According to DFT (r2SCAN), rock-salt NaCl [Fm-3m] has a static dielectric constant of 5.5. When it is measured, the static permittivity is 6.12 (298 K, DC). According to PBE+D3, alpha-LiIO3 has a static dielectric constant of 8.8. Experimentally, LiIO3 (P63) has a static permittivity of 6.6 (for longitudinal-wave transducer element).